DFT results

Mg-Hf co-doped wurtzite AlN with 16.7% Mg and 16.7% Hf on the cation sites, (0001) film at -1% biaxial strain, one quasi-random Al32Mg8Hf8N48 cell
functional: r2SCAN+rVV10
remark: not checked against measurements
longitudinal wave velocity along the c axis at constant electric displacement: 7.88 km/s

Mg-Mo co-doped wurtzite AlN with 12.5% Mg and 4.17% Mo on the cation sites, stress-free, one quasi-random Al40Mg6Mo2N48 cell
functional: HSE06
longitudinal wave velocity along the c axis at constant electric displacement: 9.85 km/s

Zn-W co-doped wurtzite GaN with 12.5% Zn and 4.17% W on the cation sites, stress-free, one quasi-random Ga40Zn6W2N48 cell
functional: PBEsol
remark: not checked against measurements
longitudinal wave velocity along the c axis at constant electric displacement: 7.27 km/s

Yb-doped wurtzite AlN with Yb on 8.33% of cation sites, stress-free, one quasi-random Al44Yb4N48 cell
functional: LDA
longitudinal wave velocity along the c axis at constant electric displacement: 9.23 km/s